tetragonal ordered Zn2Ge0.5Si0.5O4 [I-4], uniaxial strain ε = +4.5% along [100]; DFT (PBEsol) (remark: doubtful); hole conductivity effective mass (directional harmonic mean): 3.247 m0
hexagonal Ge3Hf3N8 [P-6]; DFT (PBE); hole conductivity effective mass (directional harmonic mean): 1.332 m0
In2GaP3 [Cmc21]; DFT-LDA; hole conductivity effective mass (directional harmonic mean): 0.136 m0
orthorhombic ordered Cs0.5Rb2.5AuGe4 [Pmm2], -0.8% (001) biaxial strain; DFT (PBEsol); hole conductivity effective mass (directional harmonic mean): 0.475 m0; elastic strain energy: 0.640 meV atom⁻¹; mean in-plane normal stress in the tension-positive convention: -0.312 GPa